Computed values

compound, theory, remark, rate per path of hopping in the easiest direction (25 °C) [s⁻¹], rate per path of hopping in the easiest direction (100 °C) [s⁻¹], rate per path of hopping in the easiest direction (250 °C) [s⁻¹], rate per path of hopping in the easiest direction (400 °C) [s⁻¹]
isolated Mn adatom on Mo(110), transition-state theory on PBEsol with r2SCAN+rVV10's prefactor, the same calculation in r2SCAN+rVV10 missed its lab check on barriers, 1.2e+07, 1.4e+08, 2.2e+09, 1e+10
single copper adatom on copper (111) with gallium on a quarter of the top-layer lattice sites, transition-state theory on PBEsol with r2SCAN+rVV10's prefactor, not checked against measurements; the added element's arrangement is assumed, 1.4e+09, 6e+09, 3.1e+10, 7.6e+10
adsorbed Rh monomer on two Rh monolayers grown pseudomorphically on Ru(0001), transition-state theory on RPBE with PBEsol's prefactor, not checked against measurements; the program warned about an electronic state; functionals disagree on its spin; the added element's arrangement is assumed, 1.6e+08, 1.1e+09, 1.1e+10, 3.7e+10